Calculated properties

Q: What does PBEsol ΔSCF on r2SCAN+rVV10 geometries give for a surface Zr atom (bonded to 6 O, and to F of the adsorbate; 1.1 Å below the adsorbate-free surface's top heavy atom) beside intact adsorbed CHF3 on bare monoclinic ZrO2(-111) (coverage 0.75 per nm²) (remark: its lab check passed, but had no case like this; its calibration, in a metal, may not carry over; less sure for a transition metal in a compound)?
A: The Zr 3d5/2 core-level binding energy (CLBE, from the surface's pre-adsorption vacuum level, aligned to one measured peak) is 186.62 eV.